First-principles data

At the DFT (LDA) level, In$_2$NP (P$\bar{3}$m1) shows a volume of 16.2 Å3/atom.